cubic VFe$_4$Au (F$\bar{4}$3m, #216), point defect $\mathrm{Ta_{V}}$, site fraction 1/4; DFT-r2SCAN (remark: doubtful); electronic density of states near the Fermi level (within about 0.4 eV): 0.603 states/eV per atom; spin polarisation in the vicinity of the Fermi level: -41.32 %; total spin magnetic moment of the cell: 31.23 μB; largest local magnetic moment (spin contribution): 2.652 μB
hexagonal YRh$_3$B$_2$ (P6/mmm, #191), point defect $\mathrm{Cl_{B}}$, site fraction 1/12; vdW-DF; electronic density of states near the Fermi level (within about 0.4 eV): 0.379 states/eV per atom